Calculated properties

Crystal  Space group  System  Theory  Isotropic ¹¹B hyperfine coupling a [MHz]  Axial ¹¹B hyperfine coupling b (A∥ = a + 2b) [MHz]  Quadrupole coupling eQVzz/h of ¹¹B [MHz]  Net spin on the atom (in its Voronoi cell) [electrons]
h-BN  P6₃/mmc  Mg-on-B substitution next to antisite B on the N sublattice, at the measured lattice, charge 0, spin 1/2, about C1 symmetry, nucleus: B with 2 N at 1.42 to 1.47 Å and 1 B at 1.61 Å, 1.61 Å from the atom with the most spin, mean of 2 alike  PBEsol on HSE06 geometries  -16.4  3.39  3.71  0.065